Calculated properties

| Compound | Symmetry | Case | Method | Result |
|---|---|---|---|---|
| delafossite CuInO₂ | R-3m | shear strain of +3.38% between the [0001] and [11-20] directions | HSE | calculated smallest direct gap 2.644 eV; energy relative to the unstrained cell 0.943 meV/atom; shear stress 0.654 GPa |
| C₂As₂F₁₂N₂Te₄ | P2₁/c | P = 2 GPa | r2SCAN0 | calculated smallest direct gap 2.881 eV |